Calculations on Rb2AgGaF6 (rubidium silver gallium fluoride) (Fm-3m) with r2SCAN yield a magnetic moment of 0.0 μB per atom. With r2SCAN, we obtain for ThIF3 (P-6m2) an electronic permittivity by r2SCAN of 3.44. Calculations on Lu2SrO2F4 (P-3m1) with r2SCAN+U ΔSCF, scaled to measurement yield an energy of Eu²⁺'s lowest 4f-5d absorption of 2.95 eV. Calculations on ScSBr (P3m1) with r2SCAN+rVV10 yield a density of 3.49 g/cm³, an energy above competing phases of 53 meV/atom and a cohesive energy of 4.98 eV/atom. With r2SCAN+U, we obtain for FeOsO4 (iron osmium oxide) (I4_1md) a density of 8.06 g/cm³. Calculations on Heusler Pd2MnAl (Fm-3m) with r2SCAN yield a formation energy of -0.7 eV per atom. Calculations on SrNi4O5 (strontium nickel oxide) (R-3m) with r2SCAN yield a volume of 10 Å³ per atom. Calculations on Tl4GeTe4 (P-42_1c) with r2SCAN+rVV10 yield a volume of 37 Å³ per atom. Calculations on Mg(SO3F)2·2H2O (P2_1/c) with r2SCAN+rVV10 yield a calculated band gap of 6.6 eV. Calculations on K3FeO3 (potassium iron oxide) (C2/m) with r2SCAN yield a calculated least direct gap of 2.13 eV. Experiment gives Cs2MoO4 (Pnma) a density of 4.36 g/cm³ (orthorhombic, ceramic, 298 K, theoretical density from X-ray lattice parameters, powder XRD). Calculations on α-caesium molybdate (Pnma) with r2SCANh yield a calculated least direct gap of 6.03 eV, a density of 4.37 g/cm³ and an energy above competing phases of -168 meV/atom. With r2SCAN+U, we obtain for Ba2NiTeO6 (R-3m) a spin polarisation of a current along its best direction of 0.0 %, a largest altermagnetic splitting of 0.00 eV and a mean altermagnetic splitting of 0.000 eV. With PBE, we obtain for Sc13Fe2Sb3 (scandium iron antimonide) (P-6) a largest atomic moment of 0.62 μB, a magnetisation of 0.03 T, a size of the spin polarisation at Fermi level of 3 % and a lead of parallel spins over the best other order of 1 meV per magnetic atom. Calculations on Ge2O3Cl2 (Ccc2) with r2SCAN+D4 yield a magnetic moment of 0.0 μB per atom. Calculations on Ti4AlSnC2 (titanium aluminum tin carbide) (P-6m2) with r2SCAN yield a volume of 14 Å³ per atom. Measurements on CuAlTe2 (I-42d) find a density of 5.5 g/cm³ (chalcopyrite). Calculations on CuAlTe2 (I-42d) with PBE yield a density of 5.11 g/cm³, an energy above competing phases of -37 meV/atom and a cohesive energy of 3.29 eV/atom. Calculations on MgCoNi (Cmcm) with r2SCAN yield a largest atomic moment of 1.84 μB, a magnetisation of 0.62 T, a size of the spin polarisation at Fermi level of 45 % and a lead of parallel spins over the best other order of 11 meV per magnetic atom. With r2SCAN+U, we obtain for TiICl2 (C2/m) (remark: the magnetic order is undecided) a largest atomic moment of 0.84 μB and a magnetisation of 0.10 T. Calculations on ruthenium monoboride (Cmcm) with r2SCAN yield a formation energy of -0.3 eV per atom. Calculations on CuVF7 (C2/m) with r2SCAN+U yield a volume of 14 Å³ per atom. With vdW-DF-cx, we obtain for RbRhSnBr6 (R3) a volume of 29 Å³ per atom. With HSE06, we obtain for CsLi2Cl3 (cesium lithium chloride) (P-4m2) a calculated band gap of 7.0 eV. In experiments on MgCN2 (R-3m), the formation enthalpy is -252.3 kJ/mol. Calculations on magnesium cyanamide (P6_3/mmc) with r2SCAN yield a formation energy of -0.8 eV per atom. Calculations on Nb3Ni2Si3 (niobium nickel silicide) (Cmcm) (no spin) with PBE yield a volume of 14 Å³ per atom. Calculations on Na2ZrCl6 (Pnnm) with PBE yield a shear modulus of 4.7 GPa and a Young's modulus of 12 GPa. Calculations on Nd2NiGaO6 (neodymium nickel gallium oxide) (P-1) with r2SCAN+U yield a formation energy of -2.7 eV per atom. Calculations on Be8O2N3F3 (P-3m1) with r2SCAN+rVV10 yield a density of 2.90 g/cm³, an energy above competing phases of 26 meV/atom and a cohesive energy of 5.68 eV/atom. With r2SCAN, we obtain for cobalt dioxide (Pnma) a largest atomic moment of 0.61 μB, a magnetisation of 0.00 T, a size of the spin polarisation at Fermi level of 0.0 % and a lead of parallel spins over the best other order of -14.1 meV per magnetic atom. In experiments on SrS (Fm-3m), the density is 3.643 g/cm³ and the cohesive energy is 218.4 kcal/mol (experimental atomization energy per formula unit). With r2SCAN+rVV10, we obtain for NaCl-type strontium sulfide a density of 3.65 g/cm³ and a cohesive energy of 5.00 eV/atom. With r2SCAN, we obtain for NiRh intermetallic (P-6m2) a magnetic moment of 0.9 μB per atom. With r2SCAN, we obtain for TiPd2Al3 intermetallic (P4/mmm) a formation energy of -0.7 eV per atom. With HSE06, we obtain for K2CoPdF6 (potassium cobalt palladium fluoride) (I4/m) a magnetic moment of 0.0 μB per atom.